Computed values

1. ferroelectric orthorhombic HfO2, substitutional Si on the Hf site complexed with substitutional Sc on the Hf site, charge 0, spin 1/2, about C1 symmetry, nucleus: Hf with 7 O at 2.01 to 2.65 Å, 2.65 Å from the atom with the most spin, mean of 2 alike: PBEsol on HSE06 geometries (remark: a lower, rearranged state exists; the electron may be partly the host's own; the isotropic part lacks core polarization) Hf-177 isotropic HFCC -6.64 MHz, ¹⁷⁷Hf anisotropic hyperfine parameter b (A∥ = a + 2b) 0.17 MHz